crystal; symmetry; case; functional; remark; result
Zr5SSe5Te4; P3m1; -; PET-MAD-S 1.6 (machine-learned potential); doubtful: it includes the strain energy of another functional's geometry; formation energy per atom -1.4 eV/atom
MgTa₂Pt₄Zn; R3̄m, No. 166; -; PET-OMat-S (machine-learned potential); -; lowest optical-branch frequency at the BZ center (negative for an imaginary mode) -28.68 cm⁻¹
CsRbCa2P2; P4mm; -; DD-r²SCANH; -; calculated lowest direct bandgap 3.122 eV
Fe₇SnAl₄; P3̄m1, No. 164; -; GGA-PBEsol; -; "transverse sound velocity vt of the polycrystalline aggregate 3.232 km/s; elastic-constant Debye temperature TD 463.4 K"
HfTaS₃Te; P3m1, No. 156; -; HSE06; doubtful: it includes the strain energy of another functional's geometry; formation energy per atom -1.1 eV/atom
Ag₂HgSiSeTe₃; P1, No. 1; -; MACE-MPA-0 (machine-learned potential); -; V/N 32 Å3/atom
Pt₅Ag₃; Amm2, No. 38; -0.5% (001) biaxial strain; r²SCAN; -; "largest Ag–ligand distance in the first coordination shell 2.964 Å; lattice strain perpendicular to the (001) planes 0.572 %"
Mg₃LaPr₂Ag₃; Amm2, No. 38; -; SevenNet-l3i5 (machine-learned potential); -; lowest optical-branch frequency at the BZ center (negative for an imaginary mode) 50.70 cm⁻¹